DFT results

compound, symmetry, system, theory, remark, result
Mg6Bi2PN, "Fm-3m, cubic", -, HSE06 with spin–orbit coupling, -, intrinsic carrier concentration ni at T = 300 K 2.1e+13 cm⁻³; intrinsic carrier concentration ni at T = 600 K 4.1e+16 cm⁻³; intrinsic carrier concentration ni at T = 900 K 7.6e+17 cm⁻³
YbMgNiH4, P213, -, DFT (r2SCAN), without LO-TO splitting, top zone-centre optical mode 1611 cm-1
GeS2, "P42/nmc, tetragonal", conduction electrons, HSE06 with spin–orbit coupling, -, thermopower S with 1e+18 carriers/cm³ at 300 K -315 μV/K; thermopower S with 1e+19 carriers/cm³ at 300 K -138 μV/K; thermopower S with 1e+20 carriers/cm³ at 300 K -47 μV/K
NbAs2, "C2/m, monoclinic", -, r2SCAN with spin–orbit coupling, "The undoped crystal's own electrons and holes change the coefficient by 10 μV/K or more up to 10²⁰ per cm³ at 300 K, up to 10²¹ at 600 K and up to 10²¹ at 900 K, and the second set's often at heavier doping and lower temperature too. Those values, of which some even have their sign reversed, hang on the overlap, and on giving electrons and holes the same relaxation time. r2SCAN can close a real gap. HSE06 gives these bands no gap", "S (undoped, τ ∝ 1/DOS, 300 K) -46 μV/K; S (undoped, τ ∝ 1/DOS, 600 K) -47 μV/K; S (undoped, τ ∝ 1/DOS, 900 K) -43 μV/K"